RbKCdTe$_2$ (I$\bar{4}$m2) | PET-MAD-S 1.6+D3(BJ) (machine-learned potential) (remark: without LO-TO splitting) | top optical phonon: 208 cm⁻¹
Sr$_2$LaFeO$_6$ (Fm$\bar{3}$m) | BLYP (remark: not the ground state; without LO-TO splitting) | top optical phonon: 714 cm⁻¹